crystal & system & theory & remark & ¹⁷⁷Hf isotropic hyperfine parameter a$_{iso}$ [MHz] & ¹⁷⁷Hf dipolar HFC A$_{dip}$ (A∥ = A$_{iso}$ + 2A_dip) [MHz] \\
\hline
baddeleyite-type HfO$_2$ & niobium-carbon pair ($\mathrm{Nb_{Hf}}$–$\mathrm{C_{O}}$), charge 0, spin 1/2, on the O site with 4 Hf at a mean 2.20 Å, about C1 symmetry, nucleus: Hf with 6 O at 2.03 to 2.25 Å and 1 C at 2.37 Å, 2.37 Å from the atom with the most spin & PBEsol on HSE06 geometries & hardly checked against measurements for such a metal; this charge is never the stable one; the isotropic part lacks core polarization & 57.4 & 11.2 \\